{"formula": "Ni7PtSn8", "sg": "P-3m1", "case": "-1.5% uniaxial strain along [1-100]", "xc": "r2SCAN+SOC", "density of states within about 0.4 eV of the Fermi energy [states/eV per atom]": 0.439}
{"formula": "Ba2LaTaO6", "sg": "R-3, No. 148", "xc": "r2SCAN", "remark": "doubtful: the cell is unstable against strain in DFT", "single-crystal elastic constant C11 [GPa]": 162.7, "single-crystal elastic constant C12 [GPa]": 159.6, "single-crystal elastic constant C13 [GPa]": 92.72, "single-crystal elastic constant C33 [GPa]": 180.4, "single-crystal elastic constant C44 [GPa]": -7.86}
{"formula": "Al2CuAgO4", "sg": "P-6m2", "xc": "r2SCAN", "formation enthalpy [eV/atom]": -2.28}
{"formula": "ScGeBiTe4", "case": "atomically thin sheet, +1.5% biaxial strain in its plane", "xc": "evGW0@r2SCAN", "remark": "doubtful: the step to a band edge, which was taken from another method's bands, may not hold here", "calculated energy band gap [eV]": 1.42}
{"formula": "In2CuMnS4", "sg": "Fmm2, No. 42", "xc": "r2SCAN", "density of states within about 0.4 eV of the Fermi energy [states/eV per atom]": 0.312, "electron spin polarization in an energy window around E_F [%]": -53.93, "largest local spin magnetic moment μ_spin [μ_B]": 4.065}
{"formula": "TaNb2MoC4", "sg": "P1", "case": "P1 order", "xc": "PBEsol", "Hill shear modulus [GPa]": 208.8, "Hill Young's modulus E_H [GPa]": 516.4, "highest zone-center phonon frequency of the computed cell [cm⁻¹]": 708.2, "isotropic Poisson ratio (VRH)": 0.236, "longitudinal wave velocity of the polycrystalline aggregate [km/s]": 7.851, "S-wave velocity of the polycrystalline material [km/s]": 4.612}
{"formula": "Cu2GeTe3", "sg": "Imm2, No. 44", "case": "+0.5% uniaxial strain along [001]", "xc": "LDA", "density of states within about 0.2 eV of the Fermi energy [states/eV per atom]": 0.183}
{"formula": "GeBr4", "sg": "I-42m, No. 121", "case": "at 6 GPa", "xc": "HSE06+D3", "relative change in volume ΔV/V_0 [%]": -33.24}
{"formula": "BaPd2O4", "sg": "P2_1/m, No. 11", "xc": "HSE06", "volume [Å³ per atom]": 14.5}
{"formula": "NbCo4Ti5", "sg": "P4/mmm", "case": "at 6 GPa", "xc": "OFR2", "remark": "doubtful", "net spin moment [Bohr magnetons per atom]": 0.33}
{"formula": "Eu2Pd2Ag", "sg": "C2/c, No. 15", "xc": "PBEsol", "remark": "without LO-TO splitting", "highest Γ-point phonon frequency [cm⁻¹]": 187}
{"formula": "W3VSe8", "sg": "P-6m2, No. 187", "case": "+1.6% biaxial strain in the (10-10) plane", "xc": "LDA", "density of states within about 0.4 eV of the Fermi energy [states/eV per atom]": 0.239, "electron spin polarization in an energy window around E_F [%]": -6.80, "largest local spin magnetic moment μ_spin [μ_B]": 0.719}